First-principles data

LDA (VWN) gives cubic Xe (space group Im-3m, cubic) (remark: doubtful: it includes the strain energy of another functional's geometry) a total energy with respect to the face-centered cubic phase of 3.41 meV/atom.